{"compound": "wurtzite cadmium(II) sulfide", "space_group": "P63mc", "method": "PBEsol", "isotropic shear modulus [GPa]": 17.3, "isotropic Young's modulus [GPa]": 47.5, "isotropic Poisson's ratio": 0.371, "elastic constant C11 [GPa]": 85.8, "elastic constant C12 [GPa]": 52.5, "elastic constant C13 [GPa]": 45.0, "experimental value": "shear modulus 15 GPa, Young's modulus 42 GPa, Poisson's ratio 0.38 (hexagonal, polycrystal, 293 K), C11 88.4 GPa (greenockite, single crystal), C12 50.4 GPa (wurtzite), C13 46.2 GPa (hexagonal, single crystal, constant electric field)"}